Simulation summary

[PBEsol] AcCoNi4 in P-6m2: formation energy from the elements = -0.1 eV atom⁻¹
[r²SCAN] Mg3O2 in P4/nmm: V/N = 12 Å3/atom
[r²SCAN+rVV10] CrNb4Se8 in P63/mmc: theoretical energy band gap = 0.0 eV
[r²SCAN] AuGe2BO6 in C2: formation energy from the elements = -1.5 eV atom⁻¹